Pd₁₃Sn₂ [#2] was studied in HSE, where its N(E) within ~0.4 eV of EF equals 0.628 states/eV per atom.
Within r²SCAN, La_Pd (q = 0) (site 2 of 3) in La₂Pd₄Zn₃In [#115] (30-atom cell) is found to have a N(E) within ~0.4 eV of EF of 0.618 states/eV per atom.
Within HSE, V_Mn (q = 0) in YMn₄Al₈ [#139] (26-atom cell) is found to have a N(E) within ~0.4 eV of EF of 0.389 states/eV per atom.
Au_Sb (q = 0) in In₂Au₄SbBi [#139] (32-atom cell) was studied in HSE, where its N(E) within ~0.4 eV of EF equals 0.339 states/eV per atom.
V_Ta (q = 0) (site 2 of 2) in ZrTa₃C₄ [#166] (32-atom cell) was studied in GGA-PBEsol, where its N(E) within ~0.4 eV of EF equals 0.253 states/eV per atom.
Hg_Zn in ordered Mg₀.₇₅Zn₀.₂₅Pt [#12] (1 in 4) was studied in HSE, where its N(E) within ~0.4 eV of EF equals 0.203 states/eV per atom.
Within LDA, Sb_S (next to 3 Mo) in MoTaS₄ [#187] (1 in 16) is found to have a N(E) within ~0.4 eV of EF of 0.524 states/eV per atom.
Within r2SCAN+SOC, a neutral Sb vacancy in Ca5Zn2Sb [Fmmm] (32-atom cell) is found to have a N(E) within ~0.4 eV of EF of 0.823 states/eV per atom.
Ag₂ZnF₅ [#63] was studied in GGA-PBEsol, where its N(E) within ~0.4 eV of EF equals 0.483 states/eV per atom.
Fe_Co in TiCoSi [#189] (1 in 9) was studied in GGA-PBEsol, where its N(E) within ~0.4 eV of EF equals 0.695 states/eV per atom.
V_Rh (q = 0) (next to 12 Rh) in RuRh₇ [#225] (32-atom cell) was studied in GGA-PBEsol, where its N(E) within ~0.4 eV of EF equals 1.315 states/eV per atom.
Within AM05+SOC, Si substituting for As in U2AsN2 [P-3m1] (25% Si) is found to have a N(E) within ~0.4 eV of EF of 1.445 states/eV per atom, a total spin magnetic moment of the cell of 7.346 Bohr magnetons, a largest atomic spin magnetic moment of 0.954 Bohr magnetons and a maximum on-site orbital magnetic moment (absolute value) of 1.505 Bohr magnetons.
Within r²SCAN, Y8PtSe3S4 [R-3m] is found to have a N(E) within ~0.4 eV of EF of 0.459 states/eV per atom.
Ti2NbRu6Al3 [P-3m1] was studied in optB86b-vdW, where its N(E) within ~0.4 eV of EF equals 0.712 states/eV per atom.
Hf_Zr (site 3 of 3) in ZrNbCN [#156] (1 in 12) was studied in r²SCAN, where its N(E) within ~0.4 eV of EF equals 0.259 states/eV per atom.
Within mBEEF, Nb₃Co [#223] is found to have a N(E) within ~0.4 eV of EF of 0.973 states/eV per atom.